## GaLuCaSi (Amm2, No. 38), in the CaLaGaSi lattice
DFT-PBEsol results
remark: doubtful
avg. Fermi velocity v<sub>F</sub>: 3.067 10⁵ m/s